When a neutral Hf vacancy in HfTi3P2 (space group I4mm) (30-atom cell, from the pure elements) is calculated with PBEsol, the energy of formation is 3.84 eV.

When neutral niobium on the indium site (Nb_In) in hexagonal InNb₄SiC₂ (space group P-6m2, hexagonal) (vs. pure elements, 32 atoms/cell) is calculated with optB88-vdW (remark: doubtful: it includes the strain energy of another functional's geometry), the energy of formation is 0.68 eV.

When neutral antimony on the indium site (Sb_In) (site 2 of 4) in orthorhombic In₈P₅As₂Sb (space group Amm2, orthorhombic) (vs. pure elements, 32 atoms/cell) is calculated with PBEsol (remark: doubtful), the energy of formation is 1.43 eV.

We ran PBEsol+D3 on neutral interstitial hydrogen (Hᵢ) in orthorhombic Al₂Ga₃InN₆ (space group C222, orthorhombic) (vs. pure elements, 24 atoms/cell) (remark: doubtful: it includes the strain energy of another functional's geometry) and found that its energy of formation is 2.59 eV.